First-principles data

CoMo2B2 (Immm, orthorhombic), r2SCAN-optimized geometry with lattice parameters a < b < c / HSE06 hybrid DFT / average carrier speed at the Fermi level: 4.71 ×10⁵ m/s
Ni7Lu3B2 (P63/mmc, hexagonal), r2SCAN-relaxed structure / DFT (PBEsol) / average carrier speed at the Fermi level: 3.03 ×10⁵ m/s